Calculated properties

crystal & symmetry & method & result & lab value \\
\hline
InAlSb2 & P-4m2 & DFT (LDA) & c33 72.29 GPa; c44 33.09 GPa; Voigt-Reuss-Hill Poisson ratio ν_VRH 0.286; empirically estimated Vickers hardness 3.864 GPa; longitudinal wave velocity of the polycrystalline aggregate 4.073 km s⁻¹; transverse sound velocity vt of the polycrystalline aggregate 2.231 km s⁻¹ & - \\
H2CdO2 & P-3m1 & DFT (LDA) & c33 77.60 GPa; c44 21.51 GPa & - \\
indium monotelluride (InTe) & P6_3/mmc & PBE+D3(BJ) & c33 35.23 GPa; c44 8.84 GPa; Voigt-Reuss-Hill Poisson ratio ν_VRH 0.265 & - \\
CdZnS2 & P-4m2 & DFT (r2SCAN) & c33 93.60 GPa; c44 34.30 GPa; Voigt-Reuss-Hill Poisson ratio ν_VRH 0.341; longitudinal wave velocity of the polycrystalline aggregate 4.761 km s⁻¹; transverse sound velocity vt of the polycrystalline aggregate 2.340 km s⁻¹; ΘD (elastic) 278.2 K & - \\
SiGe & R-3m & DFT-PBE & c33 162.6 GPa; c44 50.23 GPa & - \\
GaBP2 & P-6m2 & rVV10 & c33 23.42 GPa; c44 5.59 GPa; Voigt-Reuss-Hill Poisson ratio ν_VRH 0.290 & - \\
Al2AsP & P3m1 & DFT (r2SCAN) & c33 173.2 GPa; c44 38.21 GPa; Voigt-Reuss-Hill Poisson ratio ν_VRH 0.262; empirically estimated Vickers hardness 7.069 GPa; longitudinal wave velocity of the polycrystalline aggregate 6.888 km s⁻¹; transverse sound velocity vt of the polycrystalline aggregate 3.912 km s⁻¹ & - \\
CaGa2P2 & P63/mmc & DFT-PBE & c33 121.0 GPa; c44 43.59 GPa; Voigt-Reuss-Hill Poisson ratio ν_VRH 0.204; longitudinal wave velocity of the polycrystalline aggregate 5.794 km s⁻¹; transverse sound velocity vt of the polycrystalline aggregate 3.532 km s⁻¹; ΘD (elastic) 418.1 K & - \\
magnesium germanium nitride (MgGeN2) & P3m1 & DFT-PBEsol & c33 275.7 GPa; c44 53.93 GPa & - \\
SiSn & P-3m1 & DFT-PBEsol & c33 117.3 GPa; c44 22.18 GPa & - \\
WMoN2 & P3m1 & revPBE & c33 619.8 GPa; c44 45.89 GPa & - \\
tungstic oxide (WO3) & P4/nmm & DFT-PBEsol & c33 240.2 GPa; c44 60.80 GPa; Voigt-Reuss-Hill Poisson ratio ν_VRH 0.273; longitudinal wave velocity of the polycrystalline aggregate 6.812 km s⁻¹; transverse sound velocity vt of the polycrystalline aggregate 3.806 km s⁻¹; ΘD (elastic) 524.1 K & WO3 (phase not stated): Debye temperature = 380 K (1 to 55 K, calorimetric, heat capacity) \\
GeSi3C3Sn & P3m1 & GFN1-xTB (tight binding) & c33 299.4 GPa; c44 33.61 GPa; Voigt-Reuss-Hill Poisson ratio ν_VRH 0.313; empirically estimated Vickers hardness 8.917 GPa; longitudinal wave velocity of the polycrystalline aggregate 6.933 km s⁻¹; transverse sound velocity vt of the polycrystalline aggregate 3.616 km s⁻¹ & - \\
MgCdTe2 & R3m & PBEsol+D3 & c33 61.46 GPa; c44 9.84 GPa; Voigt-Reuss-Hill Poisson ratio ν_VRH 0.371; longitudinal wave velocity of the polycrystalline aggregate 3.423 km s⁻¹; transverse sound velocity vt of the polycrystalline aggregate 1.550 km s⁻¹; ΘD (elastic) 161.6 K & - \\
wurtzite gallium(III) arsenide & - & DFT-PBEsol & c33 152.6 GPa; c44 34.45 GPa; Voigt-Reuss-Hill Poisson ratio ν_VRH 0.249; empirically estimated Vickers hardness 6.300 GPa; longitudinal wave velocity of the polycrystalline aggregate 4.852 km s⁻¹; transverse sound velocity vt of the polycrystalline aggregate 2.806 km s⁻¹ & GaAs (F-43m): Poisson's ratio = 0.24, longitudinal speed of sound = 5.24 km/s, transverse speed of sound = 3.35 km/s (single crystal, 300 K, piezoelectrically active shear mode); GaAs (zinc blende, F-43m): microindentation hardness = 721 kgf/mm², or 7.07 GPa (20 g load, PMT-3 microhardness tester) \\
HfTiC2 & P4/mmm & DFT-PBEsol & c33 552.3 GPa; c44 169.5 GPa; Voigt-Reuss-Hill Poisson ratio ν_VRH 0.206; longitudinal wave velocity of the polycrystalline aggregate 7.351 km s⁻¹; transverse sound velocity vt of the polycrystalline aggregate 4.473 km s⁻¹; ΘD (elastic) 658.4 K & - \\